[HSE06 on r2SCAN geometries] Ga-Zn-O in the amorphous phase (Ga:Zn at. ratio 1:5), Zn atom (neighbours O at 1.95, 1.98, 1.99 and 2.09 Å; nearest metal Zn at 2.81 Å; 2.42 Å from the defect) at interstitial H (charge +1; as a hydroxyl; nearest metals Zn at 2.4 Å, Zn at 2.5 Å, Zn at 2.5 Å, Zn at 2.6 Å and Zn at 2.6 Å) (remark: such values missed their lab check; a learned potential made the glass): ⁶⁷Zn quadrupole coupling constant (C_Q) = 23.6 MHz, asymmetry ηQ of the quadrupole coupling tensor = 0.55